r2SCAN meta-GGA run on cubic gallium monoarsenide (No. 216), Bi_As at the As core of the vacancy-type Frank partial dislocation, Burgers vector 1/3⟨111⟩, line along ⟨110⟩, fault plane (111), lowest core structure found, one defect per 16.0 Å of line (remark: this method missed its lab check in Si; the clean core has a lower form, which was corrected for) finished: Eb to the dislocation (Eb > 0 attractive), EF − E_VBM = 0.09 eV = 1.36 eV, Eb to the dislocation (Eb > 0 attractive), EF − E_VBM = 0.85 eV = 0.83 eV
dielectric-dependent r²SCAN hybrid on r²SCAN geometries run on Si (Fd-3m), interstitial Ge at the perfect screw dislocation, Burgers vector 1/2⟨110⟩, line along ⟨110⟩, core structure: glide set, reconstructed with a double period, one defect per 15.4 Å of line (remark: the same calculation in r2SCAN missed its lab check) finished: dislocation binding energy with the Fermi level at the middle of the band gap, positive if attractive, defect charge +2 in the bulk and 0 at the dislocation core = 2.84 eV